We ran r2SCAN on the (10-10) surface of Fe7Co2 (P-3m1) (3.4 Å film) and found that its D(E) averaged from about 0.2 eV below to about 0.2 eV above E_F is 0.654 states/eV per atom, its degree of spin polarisation around E_F is -66.14 % and its highest spin moment of any atom is 3.101 μ_B.
When the (001) Ca1 Sb1 Sc1 surface (No. 139) (16.0 Å thick) is calculated with r2SCAN, the D(E) averaged from about 0.2 eV below to about 0.2 eV above E_F is 1.096 states/eV per atom.
We ran HSE06 on the (10-10) Ga1 Ir3 Y2 surface (No. 194) (9.5 Å thick) and found that its D(E) averaged from about 0.2 eV below to about 0.2 eV above E_F is 0.471 states/eV per atom.
When an ultrathin sheet of S1 Se9 Sn3 Ti2 (No. 8) (1L) is calculated with HSE03, the D(E) averaged from about 0.2 eV below to about 0.2 eV above E_F is 0.176 states/eV per atom.
When Cu2NiAsS4 (I-42m) is calculated with vdW-DF-C09, the D(E) averaged from about 0.2 eV below to about 0.2 eV above E_F is 0.550 states/eV per atom.
We ran PBEsol on the (110) C1 Hf2 N3 Nb2 surface (No. 10) (10.7 Å thick) and found that its D(E) averaged from about 0.2 eV below to about 0.2 eV above E_F is 0.362 states/eV per atom.
We ran LDA on an ultrathin sheet of Pt1 S2 Se2 Ta1 (No. 8) (2-layer stack) and found that its D(E) averaged from about 0.2 eV below to about 0.2 eV above E_F is 0.590 states/eV per atom.
We ran HSE06 on the (10-10) Hf1 Sn1 Zr1 surface (No. 189) (13.3 Å thick) and found that its D(E) averaged from about 0.2 eV below to about 0.2 eV above E_F is 0.525 states/eV per atom.